Crystal & Space group & Functional & Average volume per atom [Å^3/atom] \\
\hline
Ag$_{6}$Au$_{2}$Sb & Immm & PET-OMAD-S (machine-learned potential) & 17.6 \\